Computed values

When In_Sn (site 2 of 3) in ordered Sn0.5Ge0.5 (No. 2) (substituted fraction x = 1/12) is calculated with r2SCAN, the density of states within about 0.4 eV of the Fermi energy is 0.178 states/eV per atom.

When Mg7Sn (No. 139) is calculated with HSEsol, the density of states within about 0.4 eV of the Fermi energy is 0.337 states/eV per atom.

When a neutral Ge-on-Ca antisite in Ca2Cu4ZnGe3 (P-4m2) (30-atom cell) is calculated with PBEsol, the density of states within about 0.4 eV of the Fermi energy is 0.395 states/eV per atom.

We ran r2SCAN+rVV10 on V_Mo× (site 1 of 2) in TaMo2ReSe8 (No. 25) (cell size N_atoms = 24) and found that its density of states within about 0.4 eV of the Fermi energy is 0.366 states/eV per atom, its spin polarisation of the electronic states near the Fermi level is 0.90 % and its largest atomic spin magnetic moment is 0.339 Bohr magnetons.

We ran LDA on Au substituting for Hf (13-fold site) in Hf3Te2 (I4/mmm) (1 in 15) and found that its density of states within about 0.4 eV of the Fermi energy is 0.556 states/eV per atom.

When Zr substituting for Hf in HfCuAl2 (P4/mmm) (1 in 8) is calculated with r2SCAN+D3(BJ), the density of states within about 0.4 eV of the Fermi energy is 0.347 states/eV per atom.

When B_C in Cr4AuGaC2 (No. 187) (substituted fraction x = 1/8) is calculated with PBEsol (remark: doubtful: the cells may be in different spin or electronic states, so their differences needn't come from the stated change), the density of states within about 0.4 eV of the Fermi energy is 0.956 states/eV per atom.

We ran r2SCAN on In_Si (4-fold site) in Ca2Rh4AlSi3 (No. 21) (substituted fraction x = 1/9) and found that its density of states within about 0.4 eV of the Fermi energy is 0.405 states/eV per atom.

We ran r2SCAN on SrRu2GeAs (No. 107) and found that its density of states within about 0.4 eV of the Fermi energy is 0.469 states/eV per atom.

When V_Ni× in LaPdNiSb2 (No. 129) (cell size N_atoms = 30) is calculated with HSE06, the density of states within about 0.4 eV of the Fermi energy is 0.352 states/eV per atom.

When BaZnBiSb (No. 12) is calculated with r2SCAN, the density of states within about 0.4 eV of the Fermi energy is 0.194 states/eV per atom.

We ran HSE06 on Sr_Ba in Ba2IrGaN (No. 123) (substituted fraction x = 1/12) and found that its density of states within about 0.4 eV of the Fermi energy is 0.507 states/eV per atom.

When HfZrV4 (F-43m) is calculated with r2SCAN+SOC, the density of states within about 0.4 eV of the Fermi energy is 1.990 states/eV per atom.

We ran N12 on Ca_Y in tetragonal YSi2 (substituted fraction x = 1/10) and found that its density of states within about 0.4 eV of the Fermi energy is 0.429 states/eV per atom.

We ran HSE06 on Al_As× (next to 4 Ga) in ordered Ga1.5Al0.5NAs (No. 6) (cell size N_atoms = 32) and found that its density of states within about 0.4 eV of the Fermi energy is 0.053 states/eV per atom.

We ran LDA on Cd substituting for In (site 1 of 2) in Pd12CuIn3 (P4/mmm) (1 in 6) and found that its density of states within about 0.4 eV of the Fermi energy is 0.855 states/eV per atom.

When O_i× in Ag7Cu (No. 139) (cell size N_atoms = 32) is calculated with LDA, the density of states within about 0.4 eV of the Fermi energy is 0.278 states/eV per atom.

We ran rev-vdW-DF2 on a neutral Pt-on-Ta antisite (8-fold site) in Ta8Pt (I4/mmm) (27-atom cell) and found that its density of states within about 0.4 eV of the Fermi energy is 0.850 states/eV per atom.

We ran rev-vdW-DF2 on V_S× (site 6 of 10) in NbW4S10 (No. 8) (cell size N_atoms = 30) and found that its density of states within about 0.4 eV of the Fermi energy is 0.267 states/eV per atom.

We ran HSE06 on Pd substituting for Ru in SrRu2GeP (I4mm) (1 in 10) and found that its density of states within about 0.4 eV of the Fermi energy is 0.267 states/eV per atom.

We ran LDA on Heusler TiCu2Al and found that its density of states within about 0.4 eV of the Fermi energy is 0.478 states/eV per atom.

We ran PBEsol on ScFe3 (No. 166) and found that its density of states within about 0.4 eV of the Fermi energy is 0.962 states/eV per atom, its spin polarisation of the electronic states near the Fermi level is -2.58 % and its largest atomic spin magnetic moment is 1.791 Bohr magnetons.

We ran WC on Pt_Pd (site 2 of 5) in HfPd12In3 (No. 123) (substituted fraction x = 1/24) and found that its density of states within about 0.4 eV of the Fermi energy is 0.637 states/eV per atom.

We ran r2SCAN on SmRh6Ge4 (No. 187) and found that its density of states within about 0.4 eV of the Fermi energy is 0.844 states/eV per atom and its spin polarisation of the electronic states near the Fermi level is 54.10 %.

When Ag_Rh in La2Rh3Au (No. 166) (substituted fraction x = 1/12) is calculated with PBEsol, the density of states within about 0.4 eV of the Fermi energy is 0.655 states/eV per atom.

When Y4RuSe3 (No. 65) is calculated with r2SCAN, the density of states within about 0.4 eV of the Fermi energy is 0.507 states/eV per atom.

We ran MS-PBEl on Vac_Au× in VAu (No. 129) (cell size N_atoms = 32) and found that its density of states within about 0.4 eV of the Fermi energy is 1.039 states/eV per atom.

When W substituting for Sc in Sc3RuAl3Sn2 (P-62m) (1 in 9) is calculated with r2SCAN, the density of states within about 0.4 eV of the Fermi energy is 0.304 states/eV per atom.

When V_Cu× in Hf3AuCu2Zn3 (No. 157) (cell size N_atoms = 27) is calculated with HSE06, the density of states within about 0.4 eV of the Fermi energy is 0.516 states/eV per atom.

When Zr4NiGe (No. 97) is calculated with HSE06, the density of states within about 0.4 eV of the Fermi energy is 0.824 states/eV per atom.

We ran optB88-vdW on Sb_Ta in TaWS3Se (No. 8) (Sb doping level: 25%) and found that its density of states within about 0.4 eV of the Fermi energy is 0.291 states/eV per atom.

We ran r2SCAN on As_P (3-fold site) in Yb2Ni12P7 (No. 174) (substituted fraction x = 1/14) (remark: doubtful: the average over energy may be far from the value at the Fermi level itself, and can even change the other way) and found that its density of states within about 0.4 eV of the Fermi energy is 1.153 states/eV per atom.